First-principles data

| crystal | system | theory | remark | H kinetic energy after reflection [eV] | fraction of incident energy retained by the reflected H [%] | exit angle of the scattered H from the surface normal [°] | scattering angle of reflected H relative to the incident direction [°] |
|---|---|---|---|---|---|---|---|
| reconstructed bare β-Si3N4(0001) | one impact of a neutral 5 eV H atom, perpendicular impact aimed 0.1 Å from the highest Si atom, trajectory 0.10 Å from an Si lying 0.6 Å below the top and 1.66 Å from an N at the top, slab temperature 0 K | r2SCAN molecular dynamics | not checked against measurements; one trajectory, not a mean | 4.47 | 89.5 | 14 | 166 |